Computed values

Task: estimate the DFT (r2SCAN) result for the (100) surface of MgTi4S8 in F-43m.
Answer: surface energy 0.31 J/m2

Q: What does DFT (r2SCAN) give for the (0001) surface of AlTi4N4 in P63/mmc?
A: The surface energy is 2.47 J/m2.

Task: estimate the DFT (r2SCAN) result for the (20-1) surface of Ca2Zr5N8 in C2/m.
Answer: surface energy 0.93 J/m2

Task: estimate the DFT (r2SCAN) result for the Sn$_4$Al$_7$Mg$_4$Na$_{15}$O$_{30}$ (111) surface in C2, no. 5 (remark: may be polar).
Answer: surface energy 1.42 J/m2

Task: estimate the DFT (r2SCAN) result for the ZnMgO$_2$ (110) surface in P4/mmm, no. 123.
Answer: surface energy 0.95 J/m2

Q: What does r2SCAN+rVV10 give for the (11-23) surface of MgAuTe2 in P-3m1?
A: The surface energy is 0.20 J/m2.

Q: What does DFT (PBEsol) give for the RuNi$_2$Ta (100) surface in P4/mmm, no. 123 (spin polarization neglected)?
A: The surface energy is 3.08 J/m2.

Task: estimate the DFT (r2SCAN) result for the InScCu$_2$Ba$_3$O$_5$Te$_2$ (010) surface in Cmce, no. 64 (remark: may be polar).
Answer: surface energy 1.13 J/m2

Task: estimate the r2SCAN+rVV10 result for the Ti$_2$LaCsO$_6$ (110) surface in Pm$\bar{3}$m, no. 221.
Answer: surface energy 1.07 J/m2

Q: What does r2SCAN+rVV10 give for the Ga$_{12}$CrMg$_3$As$_{16}$ (100) surface in I$\bar{4}$3m, no. 217?
A: The surface energy is 1.00 J/m2.

Task: estimate the DFT (r2SCAN) result for the L12 Pt$_3$Er (110) surface.
Answer: surface energy 2.00 J/m2

Task: estimate the DFT (r2SCAN) result for the (111) surface of ScCuSn in F-43m.
Answer: surface energy 1.57 J/m2

Q: What does r2SCAN+rVV10 give for the Ca3TeSeS (10-11) surface in P63mc (remark: may be polar)?
A: The surface energy is 0.83 J/m2.

Q: What does DFT (r2SCAN) give for the SnNi$_2$Nd$_2$ (001) surface in Immm, no. 71 (spin polarization neglected)?
A: The surface energy is 1.06 J/m2.

Task: estimate the r2SCAN+rVV10 result for the Ga$_2$TeSe (01$\bar{1}$8) surface in R3m, no. 160 (remark: may be polar).
Answer: surface energy 0.50 J/m2

Task: estimate the DFT (r2SCAN) result for the (310) surface of Tm2InSi2 in P4/mbm.
Answer: surface energy 1.07 J/m2

Q: What does DFT (r2SCAN) give for the (01-12) surface of BAsO3 in R3c?
A: The surface energy is 0.30 J/m2.

Task: estimate the DFT (r2SCAN) result for the TaLi$_7$O$_6$ (0001) surface in R3, no. 146.
Answer: surface energy 0.63 J/m2

Task: estimate the r2SCAN+rVV10 result for the (110) surface of CdZnIn4Se4S4 in P-4 (remark: may be polar).
Answer: surface energy 0.69 J/m2

Q: What does r2SCAN+rVV10 give for the MoCaBa$_2$O$_6$ (112) surface in I4/m, no. 87 (remark: perhaps lowered by a distortion)?
A: The surface energy is 1.19 J/m2.

Task: estimate the r2SCAN+rVV10 result for GdBi7MnGe7Te20 (101) in Cm, monoclinic.
Answer: surface energy 0.39 J/m2

Task: estimate the DFT (r2SCAN) result for the (210) surface of TaNb in P4/nmm.
Answer: surface energy 2.56 J/m2

Q: What does DFT (r2SCAN) give for the Hf$_2$Al$_2$Ca$_3$SiO$_{12}$ (110) surface in I4$_1$/acd, no. 142?
A: The surface energy is 1.73 J/m2.

Task: estimate the r2SCAN+D4 result for the GaTe$_3$ (0001) surface in P$\bar{3}$m1, no. 164.
Answer: surface energy 0.12 J/m2